Simulation summary

Formula; Symmetry; System; Functional; Remark; Result
reaction MoCl4* + Si* → MoCl3* + SiCl* on Si-terminated hexagonal MoSi2(10-11); -; -; r2SCAN+rVV10//rev-vdW-DF2; "this method puts whole depositions too far uphill; the surface itself rearranges"; reaction energy (each species adsorbed separately) -0.74 eV
gaseous GeCl(NH2)2; -; name: diamidochlorogermanium; ωB97X-D3(BJ); -; "Hirshfeld charge on the Ge atom 0.38 e; Hirshfeld charge on the Cl atom -0.21 e; least positive Hirshfeld charge on one amido ligand -0.10 e; most positive Hirshfeld charge on one amido ligand -0.07 e; Hirshfeld spin population on the Ge atom 0.62; Hirshfeld spin population on the Cl atom 0.12"
surface reaction CH₄_ads → CH₃_ads + H_ads on Ru(0001) with 13.8 × 10¹⁴ cm⁻² of preadsorbed CH; -; surface cell area 1.02 nm²; r2SCAN+rVV10//rev-vdW-DF2; the same calculation in rev-vdW-DF2 missed its lab check on clean surfaces' barriers; "activation barrier from the adsorbed reactant 1.80 eV; reverse activation barrier from the separately adsorbed products 0.25 eV; energy of the transition state relative to the gas-phase reactant 1.64 eV; energy of the transition state less that on the clean surface, both relative to the gas 1.20 eV"
layer of (100)-oriented o-Hf₀.₅Zr₀.₅O₂ with an amorphous Al₂O₃ underlayer; -; model's 4 O atoms bonded to two Al and one Hf in the amorphous Al2O3 in a stack; PBEsol on HSE06 geometries; "atoms' shifts narrowly missed their lab check; one small model of the interface; the alloy is an ordered stand-in; includes this model's interface dipole"; "mean initial-state O 1s binding-energy shift (relative to the mean line inside the orthorhombic Hf0.5Zr0.5O2) -0.32 eV; lowest initial-state O 1s binding-energy shift (relative to the mean line inside the orthorhombic Hf0.5Zr0.5O2) -0.49 eV; highest initial-state O 1s binding-energy shift (relative to the mean line inside the orthorhombic Hf0.5Zr0.5O2) -0.19 eV"
bare CoSi2(111), ending in a Si-Co-Si trilayer; -; "W atom (in Cl2W; bonded to 2 Cl, and to 4 Si and 3 Co of the surface) of reacted WCl5 (split into Cl2W (on Co and Si), 2 × Cl (on Si) and Cl (on Co and Si)), coverage 0.91 per nm²"; RPBE ΔSCF on r2SCAN+rVV10 geometries; "its lab check passed, but had no case like this; its calibration, in a metal, may not carry over; other products may be lower; less sure for a transition metal in a compound"; core-level W 4f7/2 binding energy (from the Fermi level, calibrated to one measured line) 31.39 eV
two-atom system of uncharged He and Ga in free space; -; spin treatment: unrestricted, state: lowest found; scalar-relativistic r2SCAN; -; "net number of unpaired spins (0.3 Å apart) 3; net number of unpaired spins (0.35 Å apart) 3; net number of unpaired spins (0.4 Å apart) 3; net number of unpaired spins (0.45 Å apart) 3; net number of unpaired spins (0.5 Å apart) 3; net number of unpaired spins (0.6 Å apart) 1"
dissociative electron capture by gaseous SnOCl to give SnCl⁻ and atomic oxygen; -; -; B2GP-PLYP-D3(BJ)//ωB97X-D3(BJ); not checked against measurements; thermochemical threshold energy at 0 K 1.99 eV
free-standing (110) slab of tetragonal (P42/nmc) Hf₀.₅Zr₀.₅O₂ with 6 cation layers; -; Miller indices referred to a 3.6 × 3.6 × 5.2 Å cell, alternating Hf and Zr planes, 3 H₂O adsorbed per 26 Å² cell on each surface; r2SCAN+rVV10; "not checked against measurements; some molecules are loosely bound and turn easily; sensitive to the arrangement of H; the k-mesh can miss a band edge"; "ionisation energy (face with the higher vacuum level) 6.23 eV; ionisation energy (face with the lower vacuum level) 5.92 eV; electron affinity (face with the higher vacuum level) 1.41 eV; electron affinity (face with the lower vacuum level) 1.09 eV; theoretical band gap (counting any surface states) 4.8 eV"
Ti segregated to the coincidence interface between Cu(111) and N-terminated wurtzite AlN(0001̄); -; Γ = 1/0.72 atoms/nm², 13:9 interface supercell, twisted by 13.9°, AlN lattice strained -2.2% and -2.2%; r2SCAN; "this method missed its lab check; an idealized interface, with no sites tried inside the AlN; the fracture surfaces are metastable; the conductor would break within itself first; includes a transfer of charge that parted faces wouldn't have"; "Rice-Wang change in the work of separation per solute atom (negative if embrittling) (solute on the AlN fracture surface) -3.87 eV; change in the work of separation per area (solute on the AlN fracture surface) -0.86 J/m²"
single W atom adsorbed at an A-type, square-microfaceted step of Al(111); -; -; r2SCAN+rVV10; "this method missed its lab check on barriers; the search for paths was incomplete; the adatom is metastable, as it's lower once it enters or rearranges the surface; it may sink or react before it hops; a saddle lies slightly off the traced path"; "hopping barrier on the upper terrace 0.168 eV; hopping barrier along the step's foot 0.737 eV"
4H-SiC; -; Zn at the C position (Zn_C), at the 2b Wyckoff position with 4 Si nearest neighbours, average distance 1.88 Å; HSE06; -; "distance from the Zn atom to its nearest neighbour, Si (charge -2) 2.10 Å; displacement of the Zn atom from the lattice site (charge -2) 0.01 Å"
gas-phase dissociation SiEt(NMe2) → SiEt + NMe2; -; -; ωB97M-V//ωB97X-D3(BJ); not checked against measurements; bond dissociation energy at 0 K 4.04 eV
monoclinic InGaZnO₄; P2/m, #10; missing Ga atom complexed with Sn at the Ga position (V_Ga–Sn_Ga), Ga and Zn ordered in rows, charge -2, atom: Zn with 5 O at 1.97 to 2.08 Å, 3.1 Å from the defect; r2SCAN ΔSCF; such values missed their lab check, which had only other elements; "core-level Zn 2p binding-energy shift (relative to the perfect crystal) -1.07 eV; initial-state part of the Zn 2p shift (relative to the perfect crystal) -1.05 eV; final-state (screening) part of the Zn 2p shift (relative to the perfect crystal) -0.02 eV"
(2×1) Si(001) with H termination everywhere else; -; band of the Ge-Si stretch of SiH3 bonded to Ge (one mode per cell) at the reacting site after the step SiH3CH3(g) → SiH3* + CH3* (at neighbouring atoms of two dimers in one row (bare Ge and bare Ge)), cell area 2.4 nm²; r2SCAN+rVV10; the product may have lower forms; "mean length of the stretching bonds 2.375 Å; Cartesian force constant between the bond's two atoms (along the bond) 8.5 eV/Å²"
reaction Ni(CO)4* → Ni(CO)3* + CO* on Al/Ni-terminated NiAl(110) precovered with 4.3 CO per nm²; -; surface cell area 0.94 nm²; optB88-vdW//rev-vdW-DF2; "the same calculation in rev-vdW-DF2 missed its lab check on clean surfaces' barriers; any barrier to entering the layer is left out"; energy of the transition state relative to the gas-phase reactant -0.39 eV
TaI₃* → TaI₂* + I* on the Si-terminated TaSi₂(101̄2) surface; -; -; rev-vdW-DF2; "this method puts whole depositions too far uphill; the surface itself rearranges"; reaction energy (each species adsorbed separately) -0.23 eV